tetragonal LaBiGa2O6 (P4/mmm, #123) by WC -> theoretical Eg 2.45 eV